Calculated properties

Formula & Space group & Method & Result & observed \\
\hline
Ni & Fm3̄m & PBE & ΘD (elastic) 485.8 K & Debye temperature = 450 K (fcc) \\
Ba3O2Se & P-3m1 & PBEsol & ΘD (elastic) 256.1 K & - \\
Ga₂Al₂NP₃ & Pm & PET-OMAD-S (machine-learned potential) & ΘD (elastic) 472.9 K & - \\
Pb2CGe & P3m1 & LDA & ΘD (elastic) 208.8 K & - \\
AlB2-type ScB2 & P6/mmm & rev-vdW-DF2 & ΘD (elastic) 1104 K & Debye temperature = 790 K (AlB2 type, calorimetric, corrected value from low-temperature heat capacity) \\
HfZn₂Al & P4/mmm & PBEsol & ΘD (elastic) 386.1 K & - \\
ZnGeN₂ & R3̄m & PBE+D3(BJ) & ΘD (elastic) 597.3 K & - \\
HfZn₂Ge & P4/mmm & r2SCAN & ΘD (elastic) 323.7 K & - \\
MgZnAsI & P3m1 & PBEsol & ΘD (elastic) 159.2 K & - \\
CsCd₄P₃ & R3̄m & r2SCAN & ΘD (elastic) 237.1 K & - \\
ordered Sn₀.₀₆₂₅Ge₀.₀₆₂₅Si₀.₈₇₅ & P4̄2m & PBEsol & ΘD (elastic) 528.6 K & - \\
RuRhAgAl & F-43m & PBE & ΘD (elastic) 339.3 K & - \\
Ga₃P₂As & Imm2 & PET-MAD-S 1.6 (machine-learned potential) & ΘD (elastic) 379.9 K & - \\
ScGaB₂N₄ & P4̄2m & PBEsol & ΘD (elastic) 690.4 K & - \\
Al₂CS & P3m1 & PBEsol & ΘD (elastic) 628.0 K & - \\
rock-salt TiN & - & PBEsol & ΘD (elastic) 949.6 K; elastic tensor component C11 557.9 GPa; elastic tensor component C12 227.9 GPa; elastic tensor component C13 122.1 GPa; elastic tensor component C33 650.9 GPa; elastic tensor component C44 172.4 GPa & Debye temperature = 636 K (rock-salt (B1)), C11 = 625 GPa (cubic), C12 = 165 GPa (cubic), C44 = 163 GPa (cubic) \\
SnSi₅ & Cmc2₁ & SevenNet-l3i5 (machine-learned potential) & ΘD (elastic) 347.0 K & - \\
ordered Sn₀.₂Ge₀.₄Si₀.₄ & Cm & GFN1-xTB (tight binding) & ΘD (elastic) 311.9 K & - \\
ordered In₀.₅Al₀.₅N & P3m1 & PBEsol & ΘD (elastic) 517.4 K & - \\
L12 Ni₃Fe & Pm3̄m & PW91 & ΘD (elastic) 491.1 K & Ni3Fe (phase not stated): Debye temperature = 400 K (calorimetric, approximate value, specific heat) \\
rock-salt SiC & - & SevenNet-l3i5 (machine-learned potential) & ΘD (elastic) 1117 K & SiC (3C, F-43m): Debye temperature = 1200 K (300 K) \\
B1 AlAs & - & GFN1-xTB (tight binding) & ΘD (elastic) 342.4 K & AlAs (cubic, F-43m): Debye temperature = 417 K (300 K) \\
Ga₂AlAs₃ & I4̄m2 & PET-OMAD-S (machine-learned potential) & ΘD (elastic) 324.6 K & - \\
AlN & Fm-3m & PET-OMat-S (machine-learned potential) & ΘD (elastic) 1098 K & AlN (wurtzite, P63mc): Debye temperature = 962 K (for T < 300 K) \\